crystal, space group, system, functional, atomic volume [Å³ per atom]
ordered Mg₀.₂₅Zn₀.₇₅Se₀.₇₅Te₀.₂₅, "Amm2, No. 38", (001) in-plane biaxial strain of +1.5%, LDA, 24